zinc blende GaN with Li on 8.33% of the cation sites and P on 8.33% of the cation sites, stress-free, one quasi-random Ga40Li4P4N48 cell | r²SCAN+rVV10 | effective coordination number of Ga: 3.8 | mean bond length of Ga: 1.933 Å | effective coordination number of P: 3.7 | mean bond length of P: 1.675 Å | effective coordination number of Li: 3.8 | mean bond length of Li: 1.990 Å
layered hexagonal (held flat) GaN with Mg on 16.7% of the cation sites and Ta on 8.33% of the cation sites, stress-free, one quasi-random Ga36Mg8Ta4N48 cell | r²SCAN+rVV10 | effective coordination number of Ga: 3.9 | mean bond length of Ga: 1.977 Å | effective coordination number of Mg: 4.5 | mean bond length of Mg: 2.093 Å | effective coordination number of Ta: 4.2 | mean bond length of Ta: 1.995 Å